First-principles data

ωB97X-D3(BJ) run on SnCl4 + BBr3 → SnBrCl3 + BBr2Cl (gas-phase ligand exchange) finished: length of the newly formed Sn–Br bond in the first product = 2.41 Å, Mayer bond index for the Sn-Br bond formed in the first product = 1.06, Hirshfeld charge q(Sn) in the first product = 0.53 e, length of the new boron–chlorine bond in the second reaction product = 1.73 Å, Mayer bond order of the new B-Cl bond in the second product = 1.36, Hirshfeld atomic charge of B in the second reaction product = 0.11 e